Simulation summary

r²SCAN+U predicts that monoclinic PbY2CoO6 (space group P2_1/c, #14) has an unsigned on-site spin magnetic moment (Co, w/ SOC) of 2.58 μ_B. r2SCAN predicts that orthorhombic Hf3Ti2Al (space group Cmmm, #65) has an unsigned on-site spin magnetic moment (Ti, w/ SOC) of 1.15 μ_B. r²SCAN+U gives monoclinic TlCeCr2O8 (space group C2/m, #12) an unsigned on-site spin magnetic moment (Ce, w/ SOC) of 0.94 μ_B and a net spin moment with SOC of 0.99 μB per formula unit. r2SCAN gives monoclinic Os2O5 (space group C2/c, #15) an unsigned on-site spin magnetic moment (Os, w/ SOC) of 0.67 μ_B. r2SCAN predicts that monoclinic Ca2BiIrO6 (space group P2_1/c, #14) has an unsigned on-site spin magnetic moment (Ir, w/ SOC) of 0.64 μ_B. r2SCAN gives Gd3BiO3 (space group C2/m) an unsigned on-site spin magnetic moment (Gd, w/ SOC) of 6.81 μ_B. r2SCAN predicts that CrPd6Bi (space group P4/mmm) has an unsigned on-site spin magnetic moment (Cr, w/ SOC) of 3.46 μ_B. r²SCAN+U predicts that orthorhombic RbPuVF6 (space group Imma, #74) has an unsigned on-site spin magnetic moment (Pu, w/ SOC) of 4.28 μ_B and an unsigned on-site spin magnetic moment (V, w/ SOC) of 2.23 μ_B. r2SCAN gives cubic Cu2Hg2SF6 (space group Fd-3m, #227) an unsigned on-site spin magnetic moment (Cu, w/ SOC) of 0.77 μ_B and a net spin moment with SOC of 1.99 μB per formula unit. r2SCAN gives CoTe (space group R3m) an unsigned on-site spin magnetic moment (Co, w/ SOC) of 1.12 μ_B. r²SCAN+U predicts that trigonal CrSnSbO6 (space group P-31c, #163) has an unsigned on-site spin magnetic moment (Cr, w/ SOC) of 2.42 μ_B. r²SCAN+U gives Sr2TaMoO6 (space group I4/m) an unsigned on-site spin magnetic moment (Mo, w/ SOC) of 1.65 μ_B. r²SCAN+rVV10 gives orthorhombic Ta(O2)F5 (space group Imm2, #44) an unsigned on-site spin magnetic moment (O, w/ SOC) of 0.57 μ_B. r2SCAN gives tetragonal La3Cu2AmO8 (space group P4mm, #99) an unsigned on-site spin magnetic moment (Am, w/ SOC) of 4.91 μ_B and a net spin moment with SOC of 5.20 μB per formula unit. r²SCAN+U+rVV10 gives monoclinic Tl2CuHgBr6 (space group C2/m, #12) an unsigned on-site spin magnetic moment (Cu, w/ SOC) of 0.44 μ_B. r²SCAN+U gives CrSb(SeO3)4 (space group P21/c) an unsigned on-site spin magnetic moment (Cr, w/ SOC) of 2.42 μ_B. r2SCAN gives trigonal CaRhIrO6 (space group P-31c, #163) an unsigned on-site spin magnetic moment (Rh, w/ SOC) of 0.56 μ_B and an unsigned on-site spin magnetic moment (Ir, w/ SOC) of 0.78 μ_B. r2SCAN gives triclinic NiRu4Ir7 (space group P-1, #2) an unsigned on-site spin magnetic moment (Ni, w/ SOC) of 0.00 μ_B. r2SCAN predicts that tetragonal MnPt9Al2 (space group P4/mmm, #123) has an unsigned on-site spin magnetic moment (Mn, w/ SOC) of 4.06 μ_B and a net spin moment with SOC of 4.47 μB per formula unit. r2SCAN gives CmS (space group Fm-3m) an abs(ms) on Cm (SOC) of 6.51 μ_B. r²SCAN+U predicts that triclinic SrLaMnSnO6 (space group P1, #1) has an unsigned on-site spin magnetic moment (Mn, w/ SOC) of 3.34 μ_B and a net spin moment with SOC of 4.00 μB per formula unit. r2SCAN predicts that monoclinic Bi2CrS4 (space group C2/m, #12) has an unsigned on-site spin magnetic moment (Cr, w/ SOC) of 3.31 μ_B and a net spin moment with SOC of 3.89 μB per formula unit. r²SCAN+rVV10 predicts that orthorhombic Cs2FeTe3 (space group Cmcm, #63) has an unsigned on-site spin magnetic moment (Fe, w/ SOC) of 3.44 μ_B. r2SCAN gives monoclinic CsCmW2O8 (space group C2/c, #15) an abs(ms) on Cm (SOC) of 6.27 μ_B.